Computed values

[r2SCAN+rVV10] initially unpassivated molybdenum (100) surface with bromine adsorbed to an areal density of 5.1 atoms/nm², 0.79 nm² supercell (remark: from a provisional projection; r2SCAN+rVV10's magnetism here may be an artefact): mean ICOHP of the intact Mo–Mo back bonds before modification, for surface Mo bonded to 1 Br of the added atoms = -2.18 eV, bond-averaged ICOHP for intact back bonds from surface Mo with 1 added Br to neighboring Mo, after modification = -2.12 eV